When ordered Mo0.5W0.5O3 [P4mm] (-3.6% uniaxial strain parallel to [110]) is calculated with PET-OMat-S (machine-learned potential), the V/N is 14.1 A^3/atom.

We ran GGA-PBEsol on the scandium aluminum niobium oxide ScAlNb2O8 [C222] ((010) plane strained biaxially by +2.4%) and found that its V/N is 12.4 A^3/atom.